First-principles data

HSE06 run on BeAlSiO4(OH) [P21/c] finished: calculated electronic band gap = 7.5 eV
vdW-DF-cx run on As2 Sn2 Te5 [P-3m1, #164] finished: ρ_calc = 6.54 g/cm3, ΔE vs. competing phases = 17 meV atom⁻¹
a learned potential, quasi-harmonic to first order, on a structure that the potential relaxed and DFT didn't run on AlSiCN [P3m1] finished: αL (directional avg., 300 K, ML potential) = 2.7 ×10⁻⁶ K⁻¹, average coefficient of linear thermal expansion between 300 and 1000 K from a machine-learned interatomic potential = 4.5 ×10⁻⁶ K⁻¹, mean Grüneisen constant at 300 K using a machine-learned force field = 0.75, (∂P/∂T)_V at 300 K from a machine-learned interatomic potential = 1.69 MPa/K, linear thermal expansion coefficient along the a axis at 300 K from a machine-learning potential = 2.7 ×10⁻⁶ K⁻¹, αb (300 K, MLIP) = 2.7 ×10⁻⁶ K⁻¹
r2SCAN+rVV10 run on Ba1 Li1 Sb1(10-11) surface [P63/mmc, #194] (remark: perhaps lowered by a distortion) finished: surface energy γ = 0.7 J/m2
r2SCAN+rVV10 run on N8 Sc5 Zr3 [R-3m, #166] finished: net magnetic moment μ = 0.0 μ_B/atom
r2SCAN run on Co2 Ge3 [C2/c, #15] finished: mean formation energy of a set of vacancies = 1.64 eV
r2SCAN+U run on Na2 Ni1 O4 Sn1(111) surface [P2/m, #10] finished: surface energy γ = 0.8 J/m2
r2SCAN run on KCuTe [P63/mmc] finished: r2SCAN high-frequency relative permittivity = 6.53
r2SCAN run on DySnSbO6 [P312] finished: shear modulus = 78 GPa, Young modulus = 201 GPa
r2SCAN run on Ag8 Bi7 Cl40 In1 K8(112) surface [P-1, #2] finished: surface energy γ = 0.1 J/m2
r2SCAN run on Ag4 Cu3 [R-3m, #166] finished: ρ_calc = 9.85 g/cm3, ΔE vs. competing phases = 99 meV atom⁻¹, total DOS at the Fermi energy = 0.27 per eV per atom
r2SCAN run on Ca7Mg4AuO12 [Cm], (20-1) surface finished: surface energy γ = 0.7 J/m2